Calculated properties

formula	symmetry	system	theory	remark	result	measured
BaGe2As2	P42mc	temperature: 300	r2SCAN meta-GGA	-	r2SCAN BTE lattice thermal conductivity along c at 300 K 1.46 W/(m·K)	-
GeOTm	P3̄m1	-	Meep, on r2SCAN with the gap of HSE06	-	wire-grid PER at 365 nm 36.9 dB; transmission of the wire grid at 365 nm 59 %	-
GaN₄PZn₂	I4̄	(123) face	r2SCAN meta-GGA	may be polar	γ_surf 2.5 J m⁻²	-
SiC	Pbca	(310) surface	r2SCAN meta-GGA	-	γ_surf 2.8 J m⁻²	SiC (hexagonal, P63mc): mean surface energy 3 J/m²